Simulation summary

Task: estimate the r2SCAN molecular dynamics result for one impact of a neutral 6.8 eV Xe atom on clean (111) surface of platinum (incident at 30° from the normal, on a line that passes 0.68 Å from Pt at the top and 1.95 Å from Pt at the top, slab at 0 K) (remark: one trajectory, not a mean).
Answer: max. Xe depth relative to the highest host atom (positive below, negative above) -1.82 Å, minimum projectile–Pt separation during the impact 2.08 Å and highest recoil energy among the slab's platinum atoms 2.94 eV